Computed values

HfCl4 adsorbed on α-cristobalite SiO2(101) with 4.9 OCH3 per nm², coverage 0.61 per nm², intact
functional: r2SCAN+rVV10
remark: distant slab atoms move, so it may depend on the cell's size
deformation energy of the surface: 0.61 eV
deformation energy of the adsorbate: 1.04 eV
interaction energy of the deformed adsorbate and surface: -2.72 eV
nonlocal dispersion term of the adsorption energy: -0.60 eV
zero-point energy change on adsorption: 0.02 eV
highest harmonic wavenumber of the adsorbate: 365 cm-1

Cu (Fm-3m), W solute atom at the (111) surface, W adsorbed on the terrace, one atom every 7.6 Å along the step direction, unreconstructed stepped (332) surface with 11.7 Å wide terraces separated by close-packed, {111}-microfaceted B steps
functional: r2SCAN+rVV10 on rescaled PBEsol geometries
magnetic moment of W: 2.7 μB

(0001) surface of fluorinated α-Al2O3, 15.3 F atoms/nm², ligand transfer F* + HBr → Br* + HF, which hands Br to a top Al atom (originally bonded to 3 O and 3 F), surface area of 1.37 nm² per cell
functional: rev-vdW-DF2//r2SCAN+rVV10
remark: not checked against measurements
adsorption energy before reaction (negative if bound): -0.13 eV
reaction energy (from the separated reactants to the separated products): 1.40 eV
reaction energy (from the separated reactants to the adsorbed products, before desorption): 1.32 eV
desorption energy of the gaseous product: 0.08 eV

single Rh atom on unsupported monolayer hexagonal BN with a six-atom ring hole passivated by 6 H, one per rim atom, adsorption site, 72-atom periodic sheet
functional: HSE06+rVV10 on r2SCAN+rVV10 geometries
highest filled level relative to the vacuum (on the atom's side): -5.00 eV
lowest empty level relative to the vacuum (on the atom's side): -2.39 eV